First-principles data

| Compound | Symmetry | Case | Theory | V/N [A^3/atom] |
|---|---|---|---|---|
| CuAuBa₂ | P4/mmm | - | PET-MAD-S 1.6 (machine-learned potential) | 30.8 |
| ZnCuIrCa | R3m | - | MACE-MPA-0 (machine-learned potential) | 20.1 |
| Mg₂Na₂SbAs | P4mm | SL with (m, n) = (1, 1) | HSE | 25.1 |
| InBP₂ | R3m | - | PET-OMAD-S (machine-learned potential) | 17.7 |